DFT results

HSE06 gives Pb2SnF6 (P21/m) a calculated band gap of 4.38 eV.

HSE06 predicts that CsSbO(OH)4 (P-1) has a calculated band gap of 5.44 eV.